DFT results

HSE06@PBE predicts that a 2D slab of Ga2SeS [R3m] (1 monolayer) has a calculated band gap of 3.09 eV.